{"compound": "gas-phase reaction WO2F2 + NH3 → WO2F(NH2) + HF", "method": "PBE0-D3(BJ)", "remark": "not checked against measurements", "reaction enthalpy at 298 K [kJ/mol]": 28.0, "reaction entropy at 298 K and 1 bar [J/(mol K)]": -3}
{"compound": "gas-phase reaction Al(CH3CH(CH2)CH3)2(dmap) → Al(dmap) + CH3CH(CH3)CH2CH2CH(CH3)CH3", "system": "dmap: 1-dimethylamino-2-propoxide", "method": "ωB97M(2)//PBE0-D3(BJ)", "remark": "not checked against measurements", "reaction enthalpy at 298 K [kJ/mol]": 138.7}
{"compound": "gas-phase reaction CH2NH → CH2N + H", "method": "ωB97M-V//PBE0-D3(BJ)", "reaction enthalpy at 298 K [kJ/mol]": 366.1}
{"compound": "gas-phase formation of MoCl4I and HCl from MoCl5 and HI by protonolysis", "method": "ωB97M-V//ωB97X-D3(BJ)", "remark": "this method missed its lab check on transition metals' reaction enthalpies", "reaction enthalpy at 298 K [kJ/mol]": -7.5, "Gibbs energy of reaction at 100 °C and 1 bar [kJ/mol]": -6.7, "Gibbs energy of reaction at 200 °C and 1 bar [kJ/mol]": -6.3, "Gibbs energy of reaction at 300 °C and 1 bar [kJ/mol]": -5.8, "Gibbs energy of reaction at 400 °C and 1 bar [kJ/mol]": -5.2}
{"compound": "gas-phase reaction In(NEt2) → InH + EtN=CHMe", "method": "PBE0-D3(BJ)", "remark": "not checked against measurements", "reaction enthalpy at 298 K [kJ/mol]": 137.8, "reaction entropy at 298 K and 1 bar [J/(mol K)]": 162}
{"compound": "the gas-phase reaction Al(N(CH3)2)2(hfac) → Al(N(CH3)2)2 + hfac", "system": "hfac: hexafluoroacetylacetonate", "method": "CCSD(T)//PBE0-D3(BJ)", "remark": "not checked against measurements", "reaction enthalpy at 298 K [kJ/mol]": 566.2}
{"compound": "gas-phase ligand-exchange reaction SiH2Cl2 + AlI3 → SiH2ClI + AlClI2", "method": "PBE0-D3(BJ)//ωB97X-D3(BJ)", "remark": "not checked against measurements", "reaction enthalpy at 298 K [kJ/mol]": 7.1}
{"compound": "the gas-phase reaction SnMe3Et → SnHMe3 + C2H4", "method": "ωB97M-V//PBE0-D3(BJ)", "remark": "not checked against measurements", "reaction enthalpy at 298 K [kJ/mol]": 106.1, "Gibbs energy of reaction at 298 K and 1 bar [kJ/mol]": 64, "Gibbs energy of reaction at 500 K and 1 bar [kJ/mol]": 34, "Gibbs energy of reaction at 700 K and 1 bar [kJ/mol]": 4}
{"compound": "gas-phase reaction CHCCHCCCHCHO → CHCCHCCCHCO + H", "method": "PBE0-D3(BJ)", "remark": "not checked against measurements", "reaction enthalpy at 298 K [kJ/mol]": 292.2, "reaction entropy at 298 K and 1 bar [J/(mol K)]": 122}
{"compound": "insertion reaction TaF5 + SiF2 → Ta(SiF3)F4 in the gas phase", "method": "PW6B95-D3(BJ)//ωB97X-D3(BJ)", "remark": "the same calculation in ωB97M-V missed its lab check on transition metals' reaction enthalpies", "reaction enthalpy at 298 K [kJ/mol]": -95.3}
{"compound": "gas-phase reaction Rh(CH2CHCH2)3 → Rh(CH2CHCH2) + CH2CHCH2CH2CHCH2", "method": "rev-vdW-DF2//PBE0-D3(BJ)", "remark": "not checked against measurements", "reaction enthalpy at 298 K [kJ/mol]": 237.3}
{"compound": "gas-phase reaction Mo(NtBu)2Et2 → Mo(NtBu)2HEt + C2H4", "method": "ωB97M(2)//PBE0-D3(BJ)", "remark": "not checked against measurements", "reaction enthalpy at 298 K [kJ/mol]": 107.0}
{"compound": "gas-phase reaction AlH2(Me-amd) → AlH2(CH3) + CH3NCNCH3", "system": "Me-amd: N,N'-dimethylacetamidinate", "method": "PBE0-D3(BJ)", "remark": "not checked against measurements", "reaction enthalpy at 298 K [kJ/mol]": 276.6, "reaction entropy at 298 K and 1 bar [J/(mol K)]": 199}
{"compound": "gas-phase reaction Ti(C5Me5)(OMe)3 + H2O → Ti(OH)(OMe)3 + C5Me5H", "method": "ωB97M-V//PBE0-D3(BJ)", "remark": "not checked against measurements", "reaction enthalpy at 298 K [kJ/mol]": 19.3, "Gibbs energy of reaction at 298 K and 1 bar [kJ/mol]": -1, "Gibbs energy of reaction at 500 K and 1 bar [kJ/mol]": -14, "Gibbs energy of reaction at 700 K and 1 bar [kJ/mol]": -27}
{"compound": "the gas-phase reaction Mo((CH3)3CN)2(N(CH3)2)2 → Mo(CH3C(CH3)N)((CH3)3CN)(N(CH3)2)2 + CH3", "method": "r2SCAN-D4//PBE0-D3(BJ)", "remark": "not checked against measurements", "reaction enthalpy at 298 K [kJ/mol]": 238.4}
{"compound": "gas-phase reaction Hf(CH3)2Cp2 → Hf(CH2)Cp2 + CH4", "method": "r2SCAN+rVV10//PBE0-D3(BJ)", "remark": "not checked against measurements", "reaction enthalpy at 298 K [kJ/mol]": 172.5}
{"compound": "the gas-phase ligand exchange VOCl3 + Si2H6 → VH(O)Cl2 + SiH3SiH2Cl", "method": "CCSD(T)//ωB97X-D3(BJ)", "remark": "not checked against measurements", "reaction enthalpy at 298 K [kJ/mol]": 47.6}
{"compound": "gas-phase reaction HfCp(OiPr)3 → HfCp(OH)(OiPr)2 + propene", "method": "PBE0-D3(BJ)", "remark": "not checked against measurements", "reaction enthalpy at 298 K [kJ/mol]": 79.9, "reaction entropy at 298 K and 1 bar [J/(mol K)]": 198}
{"compound": "gas-phase reaction Al(NEt2)3 + NH3 → Al(NH2)(NEt2)2 + HNEt2", "method": "r2SCAN-D4//PBE0-D3(BJ)", "remark": "not checked against measurements", "reaction enthalpy at 298 K [kJ/mol]": -6.6}
{"compound": "the gas-phase abstraction IrF6 + SiCl3 → IrF5 + SiCl3F", "method": "ωB97M-V//ωB97X-D3(BJ)", "remark": "this method missed its lab check on transition metals' reaction enthalpies; a ground state's spin is unsure; strong spin-orbit coupling is left out", "reaction enthalpy at 298 K [kJ/mol]": -345.1, "Gibbs energy of reaction at 100 °C and 1 bar [kJ/mol]": -354.6, "Gibbs energy of reaction at 200 °C and 1 bar [kJ/mol]": -356.8, "Gibbs energy of reaction at 300 °C and 1 bar [kJ/mol]": -358.9, "Gibbs energy of reaction at 400 °C and 1 bar [kJ/mol]": -361.0}
{"compound": "gas-phase reaction ZnMe(OEt) → ZnMe(OH) + C2H4", "method": "PBE0-D3(BJ)", "remark": "not checked against measurements", "reaction enthalpy at 298 K [kJ/mol]": 61.4, "reaction entropy at 298 K and 1 bar [J/(mol K)]": 146}
{"compound": "gas-phase reaction Al(iPr-amd)Cl2 → Al(CH3)Cl2 + CH3CH(CH3)NCNCH(CH3)CH3", "system": "iPr-amd: N,N'-diisopropylacetamidinate", "method": "rev-vdW-DF2//PBE0-D3(BJ)", "remark": "not checked against measurements", "reaction enthalpy at 298 K [kJ/mol]": 261.6}
{"compound": "gas-phase reaction CH3CH2CH2N(CH3)CH3 → CH3N(CH2)CH3 + C2H5", "method": "PBE0-D3(BJ)", "remark": "not checked against measurements", "reaction enthalpy at 298 K [kJ/mol]": 317.4, "reaction entropy at 298 K and 1 bar [J/(mol K)]": 200}
{"compound": "gas-phase reaction BiH3 → BiH + H2", "method": "CCSD(T)//PBE0-D3(BJ)", "remark": "not checked against measurements; spin-orbit coupling is treated only roughly", "reaction enthalpy at 298 K [kJ/mol]": 14.2}
{"compound": "gas-phase reaction Al(N(CH3)2)2(acac) → Al(CH3C(O)CHC(CH2)O)(N(CH3)2) + HN(CH3)2", "system": "acac: acetylacetonate", "method": "PBE0-D3(BJ)", "remark": "not checked against measurements", "reaction enthalpy at 298 K [kJ/mol]": 183.4, "reaction entropy at 298 K and 1 bar [J/(mol K)]": 163}
{"compound": "gas-phase reaction CH3CH(CH3)NCH2 → CH3CHCH3 + CH2N", "method": "optB88-vdW//PBE0-D3(BJ)", "remark": "not checked against measurements", "reaction enthalpy at 298 K [kJ/mol]": 291.0}
{"compound": "the gas-phase silylation Ti(CH3)Cl3 + SiH4 → Ti(SiH3)(CH3)Cl2 + HCl", "method": "r2SCAN-D4//ωB97X-D3(BJ)", "remark": "not checked against measurements", "reaction enthalpy at 298 K [kJ/mol]": 194.2}
{"compound": "gas-phase ligand exchange Rh(acac)(cod) + Zn(C2H5)2 → Rh(C2H5)(cod) + Zn(C2H5)(acac)", "system": "acac: acetylacetonate, cod: 1,5-cyclooctadiene", "method": "ωB97M-V//ωB97X-D3(BJ)", "remark": "not checked against measurements", "reaction enthalpy at 298 K [kJ/mol]": 27.3, "Gibbs energy of reaction at 100 °C and 1 bar [kJ/mol]": 23.1, "Gibbs energy of reaction at 200 °C and 1 bar [kJ/mol]": 21.7, "Gibbs energy of reaction at 300 °C and 1 bar [kJ/mol]": 20.3, "Gibbs energy of reaction at 400 °C and 1 bar [kJ/mol]": 18.8}
{"compound": "gas-phase reaction Co(tmeda)Cl2 → Co(tmeda)Cl + Cl", "system": "tmeda: tetramethylethylenediamine", "method": "PBE0-D3(BJ)", "remark": "not checked against measurements", "reaction enthalpy at 298 K [kJ/mol]": 423.4, "reaction entropy at 298 K and 1 bar [J/(mol K)]": 141}
{"compound": "the gas-phase reaction MoOF2 → MoF2 + O", "method": "PBE0-D3(BJ)", "remark": "not checked against measurements", "reaction enthalpy at 298 K [kJ/mol]": 637.9, "reaction entropy at 298 K and 1 bar [J/(mol K)]": 138}
{"compound": "gas-phase reaction Nb(NtBu)(NEt2)3 + HF → Nb(NtBu)F(NEt2)2 + HNEt2", "method": "ωB97M(2)//PBE0-D3(BJ)", "remark": "not checked against measurements", "reaction enthalpy at 298 K [kJ/mol]": -94.6}
{"compound": "gas-phase formation of Rh(CH2CHCH2)2I and CH3CHCH2 from Rh(CH2CHCH2)3 and HI by protonolysis", "method": "ωB97M-V//ωB97X-D3(BJ)", "remark": "this method missed its lab check on transition metals' reaction enthalpies", "reaction enthalpy at 298 K [kJ/mol]": -82.7, "Gibbs energy of reaction at 100 °C and 1 bar [kJ/mol]": -99.8, "Gibbs energy of reaction at 200 °C and 1 bar [kJ/mol]": -103.6, "Gibbs energy of reaction at 300 °C and 1 bar [kJ/mol]": -107.1, "Gibbs energy of reaction at 400 °C and 1 bar [kJ/mol]": -110.4}